Simulation summary

With DFT-r2SCAN, we obtain for AgOsO2Cl2 [#38] a smallest principal plasma frequency ħω_p of 0.28 eV, a flat-surface solar absorptance of 46 % and a luminous transmittance in daylight (20 nm film) of 80 %.